Computed values

Calculations on Ta at the Sc position (Ta_Sc) in scandium nickel phosphide (ScNi2P2) [#164] (substituted fraction x = 1/6) with PBEsol+DMFT yield a largest lasting moment of a d shell in the paramagnet of 0.089 μB and a largest instantaneous moment of a d shell of 1.021 μB.
With r2SCAN, we obtain for In5P3Sb2 [#5] a hole mass (harmonic mean over directions) of 0.095 m_e.
With r2SCAN, we obtain for Sc3Ru3Ge2Si [#189] a lattice constant a of 6.957 Å and a lattice constant c of 3.383 Å.
Calculations on O at the F position (O_F) in rubidium silver platinum fluoride (RbAgPtF6) [#149] (doped with 5.56% oxygen) with r2SCAN yield a net spin moment of the cell of 1 μB and a largest spin moment on one atom of 0.468 μB.
Calculations on Ga5PAs3Sb [#44] with SevenNet-0 (machine-learned potential) yield a volume of 24.2 Å³/atom.
With revPBE0, we obtain for Sn4SeSTe2 [#6] a calculated band gap of 1.52 eV.
With r2SCAN, we obtain for Ir substituting for Fe in Ba2RuFeO6 [Fm-3m] (1 in 4) (remark: not the ground state) a density of states within about 0.4 eV of the Fermi level of 0.193 states/eV per atom, a spin polarisation near the Fermi level of 10.29 %, a net spin moment of the cell of 26.14 μB and a largest spin moment on one atom of 3.976 μB.
Calculations on a neutral H interstitial defect (H_i) in strontium iron lead oxide (Sr2FePbO6) [#14] (40-atom host supercell) with r2SCAN (remark: not the ground state) yield a density of states within about 0.4 eV of the Fermi level of 0.103 states/eV per atom, a spin polarisation near the Fermi level of 91.08 %, a net spin moment of the cell of 17 μB and a largest spin moment on one atom of 3.693 μB.
With PBEsol, we obtain for CoNi4Cu [P4/mmm] an elastic constant C13 of 179.1 GPa, an elastic constant C33 of 300.3 GPa, an elastic constant C44 of 141.2 GPa, a largest spin moment on one atom of 1.719 μB, a Poisson's ratio (Hill average) of 0.302 and a longitudinal speed of sound in a polycrystal of 6.142 km/s.
With r2SCAN+SOC, we obtain for LaYInGa [P4mm] a density of states within about 0.2 eV of the Fermi level of 0.562 states/eV per atom and a mean Fermi velocity of 4.070 10⁵ m/s.
Calculations on a (100)-oriented surface of Li2RaGeSe4 [#121] (10.5-Å-thick slab) with N12-SX yield an ionization energy of 6.19 eV.
Calculations on ruthenium nickel germanide (RuNiGe4) [#140] with PET-OMat-S (machine-learned potential) yield a formation energy of -0.15 eV/atom.
With LDA, we obtain for a neutral As vacancy defect (v_As) (site 6 of 6) in Ga5Al3As6Sb2 [#6] (32-atom host supercell) (remark: doubtful) a net spin moment of the cell of 0.218 μB and a largest spin moment on one atom of 0.046 μB.
With HSE06, we obtain for a neutral Al vacancy defect (v_Al) (site 1 of 2) in magnesium aluminum oxide (MgAl4O7) [#15] (48-atom host supercell) a mean outward shift of the defect site's first shell of neighbours of 0.169 Å and a largest shift of a host atom of 0.372 Å.
With r2SCAN, we obtain for a (100)-oriented surface of Ti-Ta-Nb compound TiTaNb [#107] (8.2-Å-thick slab) a mean distance to the nearest neighbour of 2.744 Å, a distance between the film's outermost nuclei of 6.409 Å and a shortest distance between two atoms of 2.693 Å.
Calculations on the Pd-In-Bi compound Pd6InBi2 [#189] with MACE-MPA-0 (machine-learned potential) yield a bulk modulus of 111 GPa.